Al_Ga in Ga2Ru3La5 (I213) (1 in 8) was studied in N12, where its calculated gap between filled and empty levels equals 0.000 eV.

Within SevenNet-l3i5 (machine-learned potential), Sn6AuPt2 (10-10) (P-31m) (17.3 Å film) is found to have a surface energy of 0.80 J/m2.